First-principles data

crystal & space group & theory & theoretical bandgap [eV] \\
\hline
Ga$_{7}$Zn$_{5}$Ba & Imm2, orthorhombic & DFT (r2SCAN) & 0.00 \\
SnGeVO$_{6}$ & P4$_{2}$nm, tetragonal & hybrid DFT (HSE06) & 3.13 \\
BiLuO$_{3}$ & R3c, rhombohedral & GW (G0W0@r²SCAN) & 4.54 \\
TaRbTeO$_{6}$ & P$\bar{3}$1c, trigonal & hybrid DFT (HSE06) & 4.04 \\